Simulation summary

Calculations on an antiparallel bilayer of WS2 in AbA AcA stacking (stacking sequence read from the bottom up, capital letters denote anions) with r2SCAN+rVV10 (remark: not checked against measurements) yield a relative stacking energy (AbA BaB set to zero) of 66.89 meV per unit cell and a perpendicular distance between facing atomic planes of neighbouring layers of 3.696 Å.
Calculations on a bilayer of WSSe (Se-W-S from the bottom) on MoSSe (S-Mo-Se from the bottom) in AbA AcA stacking (atomic planes listed from the bottom, A/B/C for anions, layers strained to share one in-plane unit cell) with r2SCAN+rVV10 (remark: not checked against measurements) yield a relative stacking energy (AbA BaB set to zero) of 68.29 meV per unit cell, a perpendicular distance between facing atomic planes of neighbouring layers of 3.853 Å and an out-of-plane potential difference (top minus bottom, in vacuum) of 40.1 mV.